DFT results

Formula, Case, Theory, Remark, Result
the gas-phase silylation NiCl2 + SiH2Cl2 → Ni(SiHCl2)Cl + HCl, -, r2SCAN-D4//ωB97X-D3(BJ) (ωB97X-V for some structures), not checked against measurements; the saddle lies below the separated products, "activation enthalpy at 298 K (from separated reactants, singlet path) 17.6 kJ/mol"
amorphous In-Ga-Zn oxide (In:Ga:Zn = 1:3:6), "O atom (bonded to 2 Ga and 1 Zn at 1.84 to 1.96 Å), defect-free, quenched sample 6", r2SCAN with semicore states, such values missed their lab check; a learned potential made the glass, quadrupole coupling C_Q of ¹⁷O 5.35 MHz